DFT results

Task: estimate the transition-state theory on optB88-vdW//r²SCAN+rVV10 (no better than guessing on published processes) result for the initial uptake of tetrakis(ethylmethylamido)hafnium with no inhibitor on bare Co(0001) versus amorphous SiO2 with 4.1 OH per nm² (precursor at 10 Pa) (remark: r2SCAN+rVV10 missed its lab check on sticking probabilities; first steps on ideal surfaces, not a film's selectivity; one patch of a glass that a learned potential made; the slab has a lower form; this approach missed its lab check on selectivity; uptake on Co(0001) may be too high; uptake on SiO2 may be too high).
Answer: log10 of the uptake selectivity for Co(0001) over SiO2 (ratio of rates) at 150 °C 0.0, log10 of the uptake selectivity for Co(0001) over SiO2 (ratio of rates) at 250 °C 0.0 and log10 of the uptake selectivity for Co(0001) over SiO2 (ratio of rates) at 350 °C 0.0